r2SCAN+rVV10 run on Ta2NbSe6 (C2/m, #12) finished: formation energy = -0.94 eV per atom
r2SCAN+rVV10 run on La3BiNSe (P21/m) finished: formation energy = -1.65 eV per atom
r2SCAN meta-GGA run on Nb5Ru6Sb (Immm, #71) finished: formation energy = -0.28 eV per atom
r2SCAN meta-GGA run on Co3InGe2 (P6/mmm, #191) finished: formation energy = -0.06 eV per atom
r2SCAN+rVV10 run on In6GaBi2 (C2/m, #12) finished: formation energy = 0.05 eV per atom
r2SCAN meta-GGA run on HgTl2Pb2 (I4/mmm, #139) finished: formation energy = -0.02 eV per atom
r2SCAN meta-GGA run on WRu3 (Pmmn, #59) finished: formation energy = -0.04 eV per atom
r2SCAN meta-GGA run on Cs2NaNbOF5 (I4mm, #107) finished: formation energy = -3.08 eV per atom
r2SCAN meta-GGA run on Rb3InSi5O12(OH)2 (Cc, #9) finished: formation energy = -2.56 eV per atom
r2SCAN+rVV10 run on C4H6N2OS (P212121, #19) finished: formation energy = -0.14 eV per atom
r2SCAN meta-GGA run on Y8As4PS3 (R-3m, #166) finished: formation energy = -2.04 eV per atom
r2SCAN meta-GGA run on Ca6Ag2P (P21/c, #14) finished: formation energy = -0.46 eV per atom
r2SCAN meta-GGA run on Ba3Al5 (P63/mmc) finished: formation energy = -0.29 eV per atom
r2SCAN meta-GGA run on Ti2PtAu (P4/mmm, #123) finished: formation energy = -0.70 eV per atom
r2SCAN meta-GGA run on LaIn3 (I4/mmm, #139) finished: formation energy = -0.53 eV per atom; vs experiment: LaIn3 (AuCu3 type, Pm-3m): formation enthalpy = -209 kJ/mol (298 K, calorimetry)
r2SCAN+rVV10 run on In3SbTe6 (P21/m) finished: formation energy = -0.28 eV per atom
r2SCAN+U run on YBi2MnO6 (P1, #1) finished: formation energy = -2.12 eV per atom
r2SCAN meta-GGA run on ThRuSi3 (I4mm, #107) finished: formation energy = -0.75 eV per atom
r2SCAN meta-GGA run on Sr2BeGe2O7 (P-421m, #113) finished: formation energy = -2.61 eV per atom
r2SCAN meta-GGA run on Y2ScPd5Al2 (P4/mbm) finished: formation energy = -0.87 eV per atom
r2SCAN meta-GGA run on AmTeO5 (P-1, #2) finished: formation energy = -1.84 eV per atom
r2SCAN meta-GGA run on MgRh5Al4 (P4/mmm, #123) finished: formation energy = -1.08 eV per atom
r2SCAN+rVV10 run on InBi5 (Cmmm, #65) finished: formation energy = 0.15 eV per atom
r2SCAN meta-GGA run on FeNiRuGe (F-43m, #216) finished: formation energy = -0.12 eV per atom
r2SCAN+rVV10 run on FrInSe (Cmcm, #63) finished: formation energy = -0.93 eV per atom
r2SCAN+rVV10 run on Cs2TiTe2Se (P-1) finished: formation energy = -1.26 eV per atom
r2SCAN meta-GGA run on Rh2S3 (R-3) finished: formation energy = -0.55 eV per atom; vs experiment: Rh2S3 (Pbcn): formation enthalpy = -262.47 kJ/mol, or -0.54406 eV/atom (298 K)
r2SCAN meta-GGA run on K2Ru3O8 (C2/m) finished: formation energy = -1.32 eV per atom
r2SCAN+U run on Sr3LaMn4O12 (P-42m, #111) finished: formation energy = -2.67 eV per atom
r2SCAN meta-GGA run on Ti4ZnGaC2 (P-6m2, #187) finished: formation energy = -0.73 eV per atom
r2SCAN+rVV10 run on Pb3(XeF2)11(PF6)6 (C2/m, #12) finished: formation energy = -1.94 eV per atom
r2SCAN+rVV10 run on CaLa2ScSe4 (P2/m, #10) finished: formation energy = -2.12 eV per atom